Computed values

Br2 Cl4 Rb2 Ti1 (space group I4/mmm, #139), biaxially strained by +2.4% in the (001) plane by PBEsol -> theoretical bandgap energy 1.69 eV
Al5 As2 Ga2 Sb5 (space group R3m, #160), uniaxial strain ε = -1.2% along [0001] by PBEsol (remark: without LO-TO splitting) -> highest Γ-point phonon frequency 359 cm^-1
Cu2 Ge1 Hg1 S1 Se1 Te2 (space group Cm, #8), uniaxial strain ε = +2.4% along [001] by MS-PBEl -> DOS near EF (about ±0.2 eV) 0.082 states/eV per atom, ΔE vs. the undeformed cell 2.775 meV atom⁻¹, uniaxial stress σ (positive in tension) 1.675 GPa
Al2 Sr1 Te4 (space group P4/nbm, #125), biaxially strained by -3% in the (110) plane by PBEsol (remark: doubtful) -> mean clamped-ion dielectric constant 8.317, zero-frequency electronic refractive index (directional average) 2.884
Ag2 Ca1 Se4 Si1 (space group I-42m, #121) by r2SCAN -> theoretical minimum direct energy gap 1.004 eV
ordered Mg0.5Cd0.5At2 (space group I4_1/a, #88) by PET-MAD-S 1.6+D3(BJ) (machine-learned potential) -> heat of formation -0.85 eV atom⁻¹
Br5 Cl1 Cs2 Sn1 (space group I4mm, #107) by PBEsol -> theoretical bandgap energy 1.35 eV
Pb3 S2 Se1 (space group C2/c, #15) by r2SCAN+rVV10 -> heat of formation -0.71 eV atom⁻¹
KAlSe2O8 (space group C2/m) by r2SCAN+D3(BJ) -> theoretical minimum direct energy gap 4.387 eV
TiAuAl (space group F-43m) by PBEsol+DMFT -> long-time d-shell moment in the paramagnet (maximum over sites) 0.070 Bohr magnetons, instantaneous d-shell moment (maximum over sites) 1.638 Bohr magnetons
P1 S1 (space group C2/c, #15) by HSE06+D3 -> minimum optical phonon frequency ω_min at the Γ point (imaginary modes negative) 18.57 cm^-1
SrMgSSe (space group R3m) by PBEsol -> theoretical bandgap energy 2.32 eV
SC16 gallium arsenide (space group Pa-3, #205), uniaxial strain ε = +3% along [001] by BEEF-vdW -> minimum optical phonon frequency ω_min at the Γ point (imaginary modes negative) 62.95 cm^-1
Ce3 Ga1 O1 (space group Pm-3m, #221) by PBEsol -> net magnetic moment μ 0.26 Bohr magnetons per atom
Al2 As3 Ga3 N2 (space group R3m, #160) by HSE12s -> theoretical bandgap energy 0.00 eV
Ag1 Cs1 F6 Fr1 Ga1 (space group F-43m, #216) by r2SCAN -> heat of formation -2.68 eV atom⁻¹